Calculated properties

Fe3O4 (I41/amd, #141), antimony on the iron site (6-fold site), sublattice concentration 1/12 by hybrid DFT (HSE06) => average DOS within approximately ±0.4 eV of the Fermi level 0.034 states/eV per atom, spin polarization ratio near the Fermi energy -100 %, total magnetization of the cell 49 μB, largest atomic spin magnetic moment 4.179 μB
Zr4RhGe (I422, #97), yttrium on the zirconium site, sublattice concentration 1/16 by HSEsol => average DOS within approximately ±0.4 eV of the Fermi level 0.737 states/eV per atom
Ca2AgIn5 (I4/mmm, #139), neutral indium vacancy (next to 4 Ca and 8 In), calculated in a cell of 32 atoms by hybrid DFT (HSE06) => average DOS within approximately ±0.4 eV of the Fermi level 0.421 states/eV per atom
Ti2VAu (P42/mmc), Mn substituting for Ti, 1 in 16 by r2SCAN+rVV10 (remark: doubtful: the cells may be in different spin or electronic states, so their differences needn't come from the stated change) => average DOS within approximately ±0.4 eV of the Fermi level 0.844 states/eV per atom, total magnetization of the cell 6.977 μB
AuInSn (P63mc, #186) by optB86b-vdW => average DOS within approximately ±0.4 eV of the Fermi level 0.417 states/eV per atom
Sc2NiAg (P4/mmm, #123), neutral scandium vacancy, calculated in a cell of 32 atoms by hybrid DFT (HSE06) => average DOS within approximately ±0.4 eV of the Fermi level 0.530 states/eV per atom
PtPdSn4 (P4/mmm, #123), neutral tin vacancy, calculated in a cell of 24 atoms by DFT (r2SCAN) => average DOS within approximately ±0.4 eV of the Fermi level 0.371 states/eV per atom
Y5Sn3 (P63/mcm, #193), lanthanum on the yttrium site (15-fold site), sublattice concentration 1/20 by BEEF-vdW => average DOS within approximately ±0.4 eV of the Fermi level 0.730 states/eV per atom
Mg8Ag6Sn (R-3, #148) by DFT (LDA) => average DOS within approximately ±0.4 eV of the Fermi level 0.331 states/eV per atom
WMoRuIr (Pmmm) by hybrid DFT (HSE06) => average DOS within approximately ±0.4 eV of the Fermi level 0.614 states/eV per atom
A15 Mo3Al (Pm-3n) by HISS => average DOS within approximately ±0.4 eV of the Fermi level 0.348 states/eV per atom
Zr2Ta2Se7S (P3m1), far pair by HISS => average DOS within approximately ±0.4 eV of the Fermi level 0.285 states/eV per atom
TaSe3 (P21/m), Sr substituting for Ta (site 1 of 2), 1 in 12 by rVV10 => average DOS within approximately ±0.4 eV of the Fermi level 0.220 states/eV per atom
B20 PdAl by DFT (PBEsol) => average DOS within approximately ±0.4 eV of the Fermi level 0.284 states/eV per atom
Ag2AuSn (P4/mmm, #123), neutral tin vacancy, calculated in a cell of 32 atoms by rev-vdW-DF2 => average DOS within approximately ±0.4 eV of the Fermi level 0.317 states/eV per atom
HfZrTi2Cu4Si8 (I4mm) by DFT (LDA) => average DOS within approximately ±0.4 eV of the Fermi level 0.405 states/eV per atom